Computed values

ReCs5O6 (space group C2/m) | hybrid DFT (HSE06) | calculated Eg^dir 3.64 eV | calculated SOC-corrected band gap 3.57 eV | calculated spin-orbit-corrected direct band-gap energy 3.61 eV
HfFe4Sn (space group F-43m) | DFT (r2SCAN) | real relative permittivity (n² − k²) at 633 nm -1.4 | ε″(633 nm) 31
In2ZrF11 (space group Ibam) | DFT (r2SCAN) | μ_0M_s 0.059 T
In2Ba5Sb6 (space group Pbam) | r²SCAN+rVV10 | main component Vzz of the EFG tensor at In 9.58 ×10²¹ V/m² | quadrupole asymmetry parameter for indium 0.09 | magnitude of the In quadrupole coupling constant 179 MHz | highest In NQR frequency 29.8 MHz
AlPdNiMg (space group F-43m) | DFT (r2SCAN) | electron occupation of the 3d subshell per nickel atom 9.0 | occupied Ni 3d band center relative to the Fermi level -1.77 eV | electron occupation of the 4d subshell per palladium atom 9.5 | occupied Pd 4d band center relative to the Fermi level -3.97 eV | electron occupation of the 3p subshell per aluminum atom 2.7 | occupied Al 3p band center relative to the Fermi level -3.51 eV
AuAg2Sr (space group Cmcm) | DFT (r2SCAN) | shortest Ag–Ag bond length 2.83 Å | first-neighbor distance r(Ag–Au) 2.87 Å | first-neighbor distance r(Sr–Au) 3.11 Å
InPt2Mg4Si (space group P-6m2) | DFT (r2SCAN) | R at λ = 450 nm 46 % | R at λ = 550 nm 51 % | R at λ = 633 nm 59 % | R at λ = 650 nm 59 %
PdSb2O6 (space group P321), 121Sb Mössbauer spectrum | DFT (r2SCAN) | site-averaged isomer shift δIS (rel. to InSb) 7.17 mm/s
Tl2S5 (space group P212121) | r²SCAN+rVV10 | energy offset between the first and second valence bands 0.00 eV
GaCu2Sr (space group R-3m) | DFT (r2SCAN) | mean Bader atomic volume of strontium 21.5 Å3 | mean Bader atomic volume of copper 19.4 Å3 | mean Bader atomic volume of gallium 22.6 Å3
Al2PdIr2CoTi2 (space group P-4m2) | DFT (r2SCAN) | average spin moment per Co atom including induced moments 1.57 μB
Mo3W4Ta (space group Pmmm) | DFT (r2SCAN) | N(EF) 0.39 per eV per atom
Na2PuBr2Cl4 (space group C2/m) | hybrid DFT (HSE06) | calculated Eg^dir 1.98 eV
BiSnY4N (space group Cmcm) | r²SCAN+rVV10 | magnetic moment per atom 0.22 μB/atom
Fe2La2RaO7 (space group I4/mmm) | r²SCAN+U | magnetic moment per atom 0.00 μB/atom
Ce2LaK3Se6 (space group C2/m) | r²SCAN+rVV10 | first-neighbor distance r(Ce–Se) 2.99 Å | first-neighbor distance r(La–Se) 3.02 Å | first-neighbor distance r(K–Se) 3.31 Å
Ba2SrPd4Bi3 (space group P-4m2) | r²SCAN+rVV10 | electron occupation of the 5p subshell per barium atom 6.0 | occupied Ba 5p band center relative to the Fermi level -13.85 eV | electron occupation of the 4d subshell per palladium atom 9.5 | occupied Pd 4d band center relative to the Fermi level -2.84 eV | electron occupation of the 6s subshell per bismuth atom 1.8 | occupied Bi 6s band center relative to the Fermi level -11.09 eV
ZnY2Te4 (space group Pnma) | r²SCAN+SOC | spin-splitting energy ΔE (VB) 0.00 meV | coefficient α of the SOC-induced valence-band spin splitting 0.00 eV Å | conduction-electron spin splitting 0.00 meV | spin-splitting coefficient α for conduction electrons 0.00 eV Å
Ni2BaSb2 (space group C2/m), 121Sb Mössbauer spectrum | DFT (r2SCAN) | Sb Mössbauer shift δ (w.r.t. InSb) 0.66 mm/s | eQV_zz(Sb) -9.79 mm/s | main component Vzz of the EFG tensor at Sb 22.3 ×10²¹ V/m² | quadrupole asymmetry parameter for antimony 0.33
Rh4MgSr2Sb3 (space group P-4m2) | DFT (r2SCAN) | Bader partial charge averaged over Sr sites 1.40 e | Bader partial charge averaged over Mg sites 1.52 e | Bader partial charge averaged over Rh sites -0.99 e | Bader partial charge averaged over Sb sites -0.12 e
Hf3Zr (space group Pmm2) | DFT (r2SCAN) | heat of formation 0.01 eV atom⁻¹
GdCoC2 (space group Amm2), 155Gd Mössbauer spectrum | DFT (r2SCAN) | Gd Mössbauer isomer shift with respect to a source in SmPd3 0.52 mm/s | eQV_zz(Gd) -2.76 mm/s | main component Vzz of the EFG tensor at Gd -6.26 ×10²¹ V/m² | quadrupole asymmetry parameter for gadolinium 0.60
Ti2PdSe4 (space group C2/m) | DFT (r2SCAN) | bulk modulus B0 74 GPa
SnCu7 (space group Fm-3m) | DFT (r2SCAN) | absorptive part of the interband relative permittivity at 0.5 eV 117 | absorptive part of the interband relative permittivity at 0.75 eV 73 | absorptive part of the interband relative permittivity at 1 eV 37 | absorptive part of the interband relative permittivity at 1.25 eV 16 | absorptive part of the interband relative permittivity at 1.5 eV 10 | absorptive part of the interband relative permittivity at 2 eV 8.6
Lu2CoGa3 (space group P-3m1) | DFT (r2SCAN) | mean Bader atomic volume of lutetium 15.2 Å3 | mean Bader atomic volume of cobalt 17.1 Å3 | mean Bader atomic volume of gallium 20.1 Å3
CsGaCrF6 (space group Imma) | r²SCAN+U | magnetic moment per atom 0.44 μB/atom
SnSc4N2S (space group P-6m2) | DFT (r2SCAN) | absorptive part of the interband relative permittivity at 3 eV 8.8 | absorptive part of the interband relative permittivity at 5 eV 8.2
Pd2CsS3 (space group R-3m) | r²SCAN+rVV10 | electron density-of-states effective mass 1.2 m_e | effective density of states for electrons at T = 300 K 3.5e+19 cm^-3 | gap to the next-higher conduction band 0.62 eV | hole eff. mass 3.2 m_e | valence band DOS mass 11 m_e | VB effective density of states at 300 K 9.3e+20 cm^-3
tetragonal spinel V2MnO4 (space group I41/a) | r²SCAN+U | elastic constant C16 2.0 GPa
ZnCo2Y5 (space group I4/mcm) | DFT (r2SCAN) | G 15.5 GPa | E-modulus 42.4 GPa | lateral contraction ratio ν 0.37 | density ρ 5.42 g/cm³ | bulk modulus (K) 52.0 GPa | universal anisotropy factor AU 1.6
C35H33NO4S (space group P1) | r²SCAN+rVV10 | calculated Eg^dir 2.98 eV
SnMgSr (space group Pnma) | DFT (r2SCAN) | Fermi-level DOS projected onto Sr 4d orbitals (per eV per Sr atom) 0.024 | Fermi-level DOS projected onto Sn 5s orbitals (per eV per Sn atom) 0.001 | Fermi-level DOS projected onto Sn 5p orbitals (per eV per Sn atom) 0.018